DFT results

With DFT-r2SCAN, we obtain for RbNa₃Cu₂P₂ (Pm, #6) an effective electron mass in the b direction of 0.13 mₑ, an electron effective mass at 5° from c* of 0.44 mₑ and an effective mass of electrons at an angle of 5° to the crystallographic a axis of 0.74 mₑ. With DFT-r2SCAN, we obtain for Sr₃YRhO₆ (R-3c, #167) an electron effective mass in the ab plane of 6.1 mₑ and an effective electron mass in the c direction of 3.9 mₑ. With r2SCAN+rVV10, we obtain for C₁₁H₁₀N₂O₂ (P2₁, #4) an effective electron mass in the b direction of 2.8 mₑ and a me* at 11° from c of 9.1 mₑ. With r2SCAN+U, we obtain for Mn₆O₇F₅ (Amm2, #38) an effective electron mass in the c direction of 0.67 mₑ and an effective electron mass in the b direction of 1.6 mₑ. Calculations on RbUCl₅ (C2/c, #15) with r2SCAN+U yield a me*[100] of 49 mₑ. With DFT-r2SCAN, we obtain for Tl2Ra2Cu2HgO8 (I4mm) an electron effective mass in the ab plane of 0.83 mₑ. With r2SCAN+rVV10, we obtain for HfHTeBr (R3m, #160) an electron effective mass in the ab plane of 0.89 mₑ and an effective electron mass in the c direction of 0.43 mₑ. Calculations on CsCaTiCl₆ (C2, #5) with r2SCAN+U+rVV10 yield an electron mass in a direction 6° away from the perpendicular to the b–c plane of 16 mₑ, an effective electron mass in the b direction of 41 mₑ and a me* at 6° from c of 42 mₑ. Calculations on MnSn3Br6Cl2 (C2/m) with r2SCAN+U+rVV10 yield an effective mass mn* for electrons 5° away from [101] of 0.34 mₑ, an effective electron mass in the b direction of 0.57 mₑ and a me* at 26° from c of 0.90 mₑ. Calculations on Tl₂Ca₃Cl₈ (C2/m, #12) with r2SCAN+rVV10 yield an effective electron mass in the b direction of 1.7 mₑ, a me* at 4° from c of 1.8 mₑ and an electron mass in a direction 4° away from the perpendicular to the b–c plane of 3.4 mₑ. With r2SCAN+rVV10, we obtain for Rb3AcNp2S6 (C2/m) an effective electron mass in the b direction of 0.40 mₑ, an effective mass of electrons at an angle of 5° to the crystallographic a axis of 0.44 mₑ and an electron effective mass at 5° from c* of 0.72 mₑ. With r2SCAN+rVV10, we obtain for KTl₄Cl₅ (Immm, #71) a me*[100] of 0.40 mₑ, an effective electron mass in the b direction of 0.42 mₑ and an effective electron mass in the c direction of 1.8 mₑ.